Calculated properties

tetragonal ZrZn₂Ge in P4/mmm / r²SCAN / density 7.46 g cm⁻³ / cohesion energy 3.54 eV per atom / N(E_F) 0.284 per eV per atom